First-principles data

triclinic C₆H₈BaO₁₀S₂ in P-1, triclinic was studied in r2SCAN+rVV10, where its elastic constant C11 equals 46.3 GPa, its elastic constant C12 equals 26.7 GPa, its elastic constant C13 equals 22.2 GPa, its elastic constant C22 equals 54.4 GPa, its elastic constant C23 equals 26.6 GPa and its elastic constant C33 equals 82.9 GPa. Within r²SCAN, tetragonal intermetallic LaIr₂Zn₄ in P4₂/mnm, tetragonal is found to have an elastic constant C11 of 132 GPa, an elastic constant C12 of 112 GPa, an elastic constant C13 of 108 GPa, an elastic constant C33 of 173 GPa, an elastic constant C44 of 33.4 GPa and an elastic constant C66 of 41.2 GPa. Within r²SCAN, Ni5RhCu2 in Immm is found to have an elastic constant C11 of 368 GPa, an elastic constant C12 of 91.9 GPa, an elastic constant C13 of 171 GPa, an elastic constant C22 of 348 GPa, an elastic constant C23 of 172 GPa and an elastic constant C33 of 278 GPa. Within r2SCAN+U, orthorhombic GdTiO₃ is found to have an elastic constant C44 of 78.0 GPa, an elastic constant C55 of 78.8 GPa and an elastic constant C66 of 89.8 GPa. monoclinic Pd₂AuF₈ (palladium gold fluoride) in C2/m, monoclinic was studied in r²SCAN, where its elastic constant C44 equals 5.9 GPa, its elastic constant C55 equals 13.1 GPa, its elastic constant C66 equals 11.4 GPa, its elastic constant C15 equals -8.8 GPa, its elastic constant C25 equals 9.2 GPa and its elastic constant C35 equals -0.4 GPa. Within r²SCAN, monoclinic Ca₃AlP₃ (calcium aluminum phosphide) in P2₁/c, monoclinic is found to have an elastic constant C44 of 31.8 GPa, an elastic constant C55 of 32.5 GPa, an elastic constant C66 of 32.0 GPa, an elastic constant C15 of -15.5 GPa, an elastic constant C25 of 2.2 GPa and an elastic constant C35 of -2.0 GPa. Within r²SCAN, HfNb4In in Cmmm is found to have an elastic constant C44 of 48.7 GPa, an elastic constant C55 of 53.4 GPa and an elastic constant C66 of 66.5 GPa. tetragonal Ba₂RhAgN (barium rhodium silver nitride) in P4/mmm, tetragonal was studied in r2SCAN+rVV10, where its elastic constant C11 equals 103 GPa, its elastic constant C12 equals 22.6 GPa, its elastic constant C13 equals 30.7 GPa, its elastic constant C33 equals 247 GPa, its elastic constant C44 equals 19.5 GPa and its elastic constant C66 equals 15.6 GPa.